Crystal  Case  Theory  Remark  Result
amorphous In-Ga-O with In:Ga = 3:1  O atom (neighbours In at 2.05 Å (which has 5 O), In at 2.09 Å (6 O), In at 2.25 Å (6 O), In at 2.47 Å (6 O)), defect-free, quenched sample 1, rearranged to a lower-energy structure, broadened by 1 eV, energy axis aligned to the experimental ZnO peak  r2SCAN with a full core hole  such values missed their lab check; a learned potential made the glass  O K-edge absorption threshold (taken at a cross-section of 0.25 Mb) 531.46 eV; centroid energy of the O K-edge absorption spectrum between 528 and 548 eV 538.38 eV; energy of the 1st of 3 peaks in the oxygen K-edge X-ray absorption spectrum 533.2 eV; energy of the 2nd of 3 peaks in the O K-edge XANES 537.4 eV; E_peak (O K-edge absorption, peak 3 of 3) 539.4 eV
the reactant complex of the gas-phase oxidative addition Ru(C6H6) + CH3CH2I → Ru(C2H5)(C6H6)I  triplet  PBE0-D3(BJ)//ωB97X-D3(BJ) (ωB97X-V for some structures)  not checked against measurements  relative enthalpy at 298 K (vs. separated reactants) -97.2 kJ mol⁻¹
the gas-phase dissociative electron attachment e⁻ + SeCl(SMe) → Se(SMe) + Cl⁻  -  B2GP-PLYP-D3(BJ)//ωB97X-D3(BJ)  not checked against measurements  thermochemical onset at 0 K -1.22 eV
a-Si3N4 with 4.3 NH2/nm² and 4.3 NH/nm²  reaction triazole → C2H2N3* + H* (by N-H scission, opening one of the surface's Si-N bonds; triazole = 1,2,4-triazole), A = 1.16 nm², P = 10 Pa  transition-state theory on optB88-vdW//r2SCAN+rVV10  r2SCAN+rVV10 missed its lab check on sticking probabilities; a lower path may exist; an unconfirmed saddle; its edge-sharing tetrahedra may be unusually reactive; one patch of a glass that a learned potential made; the slab has a lower form; with estimated vibrations  activation energy for reaction out of the adsorbed state from the Arrhenius equation at 250 °C 0.89 eV; decadic logarithm of the rate coefficient in s⁻¹ for reaction out of the adsorbed state at 250 °C 3.8; log10 of the rate constant of the reverse reaction in s⁻¹ at 250 °C 5.6; log10(r_fwd / s⁻¹) per site at 250 °C, reverse reaction neglected 1.0
dissociation step *CH2CHCHCCHCH → *CHCHCCHCH + *CH2 on the (111) facet of Cu  -  r2SCAN+rVV10//rev-vdW-DF2  the same calculation in rev-vdW-DF2 missed its lab check; the saddle has no imaginary mode on a rigid slab  energy barrier for the surface reaction from the adsorbed initial state 1.45 eV
an isolated pair of neutral Sc and Sb atoms  lowest electronic state found, spin-unrestricted  scalar-relativistic Hartree-Fock  unlike r2SCAN's  excess of α over β electrons at an interatomic distance of 0.4 Å 2; excess of α over β electrons at an interatomic distance of 0.5 Å 4; excess of α over β electrons at an interatomic distance of 1.6 Å 2; excess of α over β electrons at an interatomic distance of 1.8 Å 2; excess of α over β electrons at an interatomic distance of 2 Å 2
Be + Sb system (two neutral atoms in free space)  lowest-energy state found, ratio of the interatomic potential to the unscreened nuclear repulsion  scalar-relativistic r2SCAN  not checked against measurements  screening function Φ(R = 1.5 Å) 0.00307; screening function Φ(R = 1.6 Å) 0.00188; screening function Φ(R = 1.8 Å) 0.000285; screening function Φ(R = 2 Å) -0.000495; screening function Φ(R = 2.2 Å) -0.000870
free-standing HfO2 slab (parent phase: polar orthorhombic Pca21, orientation: (001), cation layers: 6)  1 × (2 Cl in place of one O) on each side of the 26 Å² cell, polar c-axis, sides named by the as-cut polarization direction  LDA on r2SCAN+rVV10 geometries  not checked against measurements; the film left that phase as it relaxed, and what it became depends on the search; rough, as the bare film leaves this phase  reaction energy ΔE_r of the pristine film with HCl, releasing H2O, per O replaced by 2 Cl (negative if favourable) -1.174 eV